Computed values

[r2SCAN+rVV10 and r2SCAN] AgCuGa2Te2Se2 (C2): stiffness coefficient c46 = 0.3 GPa